DFT results

triclinic CuS2O7 (No. 2); r2SCAN; mean force-constant self-term for Cu 188 N/m; mean force-constant self-term for S 1222 N/m; mean force-constant self-term for O 389 N/m
monoclinic RuO(PO4) (No. 15); r2SCAN; mean force-constant self-term for Ru 579 N/m; mean force-constant self-term for P 879 N/m; mean force-constant self-term for O 325 N/m